Computed values

r2SCANh gives ordered In0.2Al0.8As0.2P0.8 in Imm2, orthorhombic a calculated electronic band gap of 1.86 eV.